DFT results

With SevenNet-l3i5 (machine-learned potential), we obtain for MoCo2Al [Fm-3m] a volume of 12.7 Å³ per atom.
Calculations on trigonal Cu2FeAlO4 [P-31m] with r²SCAN yield a volume of 10.6 Å³ per atom.
Calculations on orthorhombic Gd3Ni3AlGa2 [Amm2] with PET-OMat-S (machine-learned potential) yield a volume of 18.4 Å³ per atom.
Calculations on Ru7Ge3Si [P-6m2] with HSE06 (remark: doubtful) yield a volume of 14.7 Å³ per atom.